monoclinic ordered AlAs0.875Sb0.125 in Pm, monoclinic, +1% equibiaxial strain in (001)
functional: GGA-PBEsol
remark: without LO-TO splitting
top zone-centre optical mode: 364 cm⁻¹

monoclinic ordered Zr0.5Ti0.5Se2 in P2/m, monoclinic, -1.2% equibiaxial strain in (100)
functional: r²SCAN+D3(BJ)
remark: doubtful
DOS within ~0.2 eV of E_F: 0.094 states/eV per atom

trigonal Cu2GaO4Sc in P-3m1, trigonal
functional: GW (G0W0 from PBE)
computed band gap: 2.2 eV

wurtzite MgO in P63mc
functional: r²SCAN
C33: 122.3 GPa
C44: 65.93 GPa
polycrystalline Poisson's ratio ν (Hill average): 0.331
v_L (polycrystal): 8.100 km s⁻¹
transverse acoustic velocity v_T in polycrystalline form: 4.074 km s⁻¹
Θ_D (elastic): 598.9 K
observed: MgO (Fm-3m): longitudinal speed of sound = 9.57 km/s; MgO (periclase, Fm-3m): Poisson's ratio = 0.182 (298 K, isotropic average from single crystal, ultrasonic interferometry), Debye temperature = 942 K (298 K, from elastic constants, from room-temperature elastic data); MgO (rock salt, Fm-3m): transverse speed of sound = 6.039 km/s (293 K, Hill average of single-crystal constants, resonance)